Crystal	Symmetry	System	Method	Result
Rh3S8	#148	-	HSE	calculated band-gap energy 0.00 eV
MgSc14Hf	#123	neutral Sc vacancy defect (site 1 of 5), cell size N_atoms = 32	r2SCAN+SOC	DOS within ~0.4 eV of E_F 1.629 states/eV per atom